| Formula | Symmetry | Method | avg. NN distance at the Pr site (4 neighbors) [angstrom] |
|---|---|---|---|
| Pr2ZrO2 | I4/mmm | PBEsol | 2.277 |